Calculated properties

Within r2SCAN, orthorhombic TaVSi (space group Pnma, orthorhombic) is found to have a calculated energy gap including spin-orbit interaction of 0.00 eV.